Calculated properties

hybrid DFT (HSE06) gives monoclinic Be1 F4 Na1 Tl1 (No. 11) a calculated layer band gap of 6.36 eV.
r2SCAN+rVV10 with HSE06 band edges predicts that S vacancy in CdInPS (R3m) (in the growth that favours it most) has a formation energy with Fermi level in mid gap of 1.41 eV.
DFT (r2SCAN) predicts that a tetragonal As4 Be1 Ge2 Zn1(101) slab (No. 121) (top layer half a layer of Zn, then As) has a surface energy of 1.07 J/m².
r2SCAN+rVV10 predicts that a monoclinic P1 Sb1 Sn1 Zn1(010) slab (No. 9) (top layer Zn, then P) has an empty surface states below conduction bottom of 0.31 eV and a tensile surface stress averaged over directions of 0.4 N/m.
r2SCAN+rVV10 predicts that a random alloy of Pb0.489Mg0.511Se (Fm-3m) has an energy of formation of -1.02 eV per atom.
r2SCAN+rVV10 gives a tetragonal Hf1 Te4(110) slab (No. 124) (top layer Te, then Te and Hf) a work function of 4.55 eV.
r2SCAN+rVV10 with HSE06 band edges predicts that Hf at the Nb position in cubic Au3 Nb1 Te4 (No. 215) (in the growth that favours it most) has a formation energy with Fermi level at valence band top (charge 0) of 0.65 eV and a formation energy with Fermi level at valence band top (charge -1) of 0.70 eV.
hybrid DFT (HSE06) predicts that a tetragonal ordered MgTe0.2Se0.8(1110) slab (No. 119) (top layer Mg5TeSe4, then Mg5TeSe4, from the bulk band edges) has an ionization potential of 6.12 eV.